Simulation summary

## WNi in Pmma
vdW-DF2 results
min. optical phonon freq. at Γ (imag. as negative): 49.85 1/cm

## CoSb3 in Im-3, at 1.5 GPa
DFT (PBEsol) results
min. optical phonon freq. at Γ (imag. as negative): 79.30 1/cm
directionally averaged lattice thermal conductivity κL at 300 K: 12.04 W/m-K
isotropic average of the lattice thermal conductivity tensor at 300 K in the absence of isotopic disorder: 12.19 W/m-K
measured: CoSb3 (skutterudite, Im-3) at ambient pressure: thermal conductivity = 5 W/(m K) (300 K)

## Mg3Pd2Cu in P4/mmm
PET-OMAD-S (machine-learned potential) results
min. optical phonon freq. at Γ (imag. as negative): 91.21 1/cm

## NbRuCuAl in F-43m
SevenNet-l3i5 (machine-learned potential) results
min. optical phonon freq. at Γ (imag. as negative): 134.5 1/cm

## Ta2Si in P-3m1, -3% biaxial strain in the (10-10) plane, other dimensions held
hybrid DFT (HSE06) results
min. optical phonon freq. at Γ (imag. as negative): 129.1 1/cm

## NiBi2 in C2/m, ε_[001] = +2.4%, uniaxial
hybrid DFT (HSE06) results
min. optical phonon freq. at Γ (imag. as negative): 48.32 1/cm

## Hf4C in Pm-3m
DFT (PBEsol) results
min. optical phonon freq. at Γ (imag. as negative): 92.18 1/cm

## TaNbW2Mo8 in P-1, +2.4% (100) biaxial strain, out-of-plane dimension fixed
MACE-MPA-0 (machine-learned potential) results
min. optical phonon freq. at Γ (imag. as negative): 98.62 1/cm

## W3S8O in Cmmm, at 6 GPa
DFT (r2SCAN) results
min. optical phonon freq. at Γ (imag. as negative): -456.4 1/cm

## ScSnTe in P4/nmm, +1% biaxial strain in the (001) plane
DFT (LDA) results
min. optical phonon freq. at Γ (imag. as negative): 43.87 1/cm

## LaIrZn in P-6m2, ε_[1-100] = +1.6%, uniaxial
rev-vdW-DF2 results
min. optical phonon freq. at Γ (imag. as negative): 64.51 1/cm

## MnPb in P213
PET-OMat-S (machine-learned potential) results
min. optical phonon freq. at Γ (imag. as negative): 23.19 1/cm

## Ag3AuSn2 in P-3m1
DFT (PBEsol) results
min. optical phonon freq. at Γ (imag. as negative): 27.86 1/cm

## Ga4PSb3 in P-4m2
DFT (r2SCAN) results
min. optical phonon freq. at Γ (imag. as negative): 53.06 1/cm
directionally averaged lattice thermal conductivity κL at 300 K: 19.42 W/m-K
κL perpendicular to c at 300 K: 21.18 W/m-K
lattice contribution to the c-axis thermal conductivity at 300 K: 15.91 W/m-K
isotropic average of the lattice thermal conductivity tensor at 300 K in the absence of isotopic disorder: 19.84 W/m-K

## ScInAl2N4 in P-4m2, under 15 GPa
PET-OMat-S+D3(BJ) (machine-learned potential) results
min. optical phonon freq. at Γ (imag. as negative): 104.2 1/cm
directionally averaged lattice thermal conductivity κL at 300 K: 56.29 W/m-K
κL perpendicular to c at 300 K: 75.58 W/m-K
lattice contribution to the c-axis thermal conductivity at 300 K: 17.70 W/m-K
isotropic average of the lattice thermal conductivity tensor at 300 K in the absence of isotopic disorder: 56.47 W/m-K

## LaSCl in Pnma
DFT (PBEsol) results
min. optical phonon freq. at Γ (imag. as negative): 50.34 1/cm
directionally averaged lattice thermal conductivity κL at 300 K: 1.832 W/m-K
isotropic average of the lattice thermal conductivity tensor at 300 K in the absence of isotopic disorder: 1.837 W/m-K